Computed values

According to r2SCAN, Si5Ge2Sn3 (space group Imm2) has a lattice constant a of 4.110 Å, a lattice constant b of 4.114 Å, a lattice constant c of 29.22 Å, a density of 4.315 g/cm³ and a mean distance to the nearest neighbour of 2.505 Å. At the HSE06 level, 2H-WTe2 (space group P63/mmc) (at 4 GPa) shows a calculated band gap of 1.0 eV. Experimentally, WTe2 (1T', 6-layer polytype) has a band gap of 0.06 eV (quantum spin Hall monolayer on bilayer graphene/6H-SiC, scanning tunneling spectroscopy). According to HSE06, Mg2VO3 (space group Immm) has a longest distance from O to its first shell of neighbours of 2.157 Å. At the MS-PBEl level, WPd3Rh5 (space group Imm2) shows a density of states within about 0.2 eV of the Fermi level of 0.923 states/eV per atom. At the PBEsol level, U2SbN2 (space group P-3m1) shows an elastic Debye temperature of 316.5 K. According to r2SCAN, lapieite (CuNiSbS3) has a hole mass (harmonic mean over directions) of 0.873 m_e. At the r2SCAN level, LaMnC2 (space group P41) shows an energy of formation of -0.4 eV per atom. According to LDA, Zr2VMnGe2 (space group P-4m2) has a volume of 16 Å³ per atom. At the GFN1-xTB (tight binding) level, TiW4Se10 (space group P-3m1) shows a calculated band gap of 0.0 eV. At the r2SCAN level, ZrTe3 (space group P4/nmm) (remark: doubtful) shows a density of states within about 0.2 eV of the Fermi level of 0.636 states/eV per atom. At the LDA level, KYNb2O6 (space group I-42m) shows a volume of 12 Å³ per atom. According to v2-sregTM, α-Ta2C (space group P-3m1) (under biaxial strain of -4.5% in the (10-10) plane) has a density of states within about 0.2 eV of the Fermi level of 0.224 states/eV per atom.